Task: estimate the hybrid DFT (HSE06) result for RbSnSb in R3m, #160 (remark: without LO-TO splitting).
Answer: highest optical phonon frequency at Γ 178 cm^-1

Q: What does GAM give for TaNbAs4 in Cm (-1.5% uniaxial strain along [001]) (remark: without LO-TO splitting)?
A: The highest optical phonon frequency at Γ is 283 cm^-1.

Task: estimate the vdW-DF2 result for GdSF in P4/nmm, #129 (remark: without LO-TO splitting).
Answer: highest optical phonon frequency at Γ 335 cm^-1

Task: estimate the DFT-PBEsol result for ScSeF in P63/mmc (remark: without LO-TO splitting).
Answer: highest optical phonon frequency at Γ 365 cm^-1

Q: What does hybrid DFT (HSE06) give for GaBPSb in I212121 (remark: without LO-TO splitting)?
A: The highest optical phonon frequency at Γ is 638 cm^-1.

Q: What does DFT (LDA) give for SnTe2 in P21/c, #14 (remark: without LO-TO splitting)?
A: The highest optical phonon frequency at Γ is 186 cm^-1.

Task: estimate the DFT-PBEsol result for Mg2ZnO3 in P4/nmm, #129 (+3% uniaxial deformation along [100]) (remark: without LO-TO splitting).
Answer: highest optical phonon frequency at Γ 645 cm^-1

Task: estimate the DFT-PBEsol result for SnPb3STeSe2 in Pmm2, #25 (+1% uniaxial deformation along [100]) (remark: without LO-TO splitting).
Answer: highest optical phonon frequency at Γ 177 cm^-1

Task: estimate the DFT (r2SCAN) result for TaCuAl in Imma, #74 (remark: without LO-TO splitting).
Answer: highest optical phonon frequency at Γ 517 cm^-1

Task: estimate the PET-MAD-S 1.6 (machine-learned potential) result for MgWF6 in Fm-3m (remark: without LO-TO splitting).
Answer: highest optical phonon frequency at Γ 679 cm^-1

Q: What does DFT (r2SCAN) give for ordered Rb0.8K0.2H in R-3m, #166 (remark: without LO-TO splitting)?
A: The highest optical phonon frequency at Γ is 756 cm^-1.

Q: What does hybrid DFT (HSE06) give for Mo2GaC MAX phase in P63/mmc (+2% biaxial strain in the (0001) plane) (remark: without LO-TO splitting)?
A: The highest optical phonon frequency at Γ is 609 cm^-1.